ZnGaAsS in R3m, carbon substitutional on arsenic; the study of a defect (r²SCAN, against HSE06's band edges); defect's formation energy in mid-gap, under the growth that favours it 1.20 eV
B4C in Cm, gold interstitial defect; the study of a defect (r²SCAN, against HSE06's band edges); defect's formation energy in mid-gap, under the growth that favours it 8.72 eV; interstitial's formation energy in mid-gap, from its element 8.72 eV
In2WO6 in P2_12_12_1, magnesium interstitial defect; the study of a defect (r²SCAN, against HSE06's band edges, with one trapped carrier's self-interaction removed); defect's formation energy in mid-gap, under the growth that favours it -0.42 eV; interstitial's formation energy in mid-gap, from its element -4.81 eV
Cu2MoO4 in Fddd, arsenic substitutional on molybdenum; the study of a defect (r²SCAN, against HSE06's band edges, with one trapped carrier's self-interaction removed); defect's formation energy in mid-gap, under the growth that favours it 0.31 eV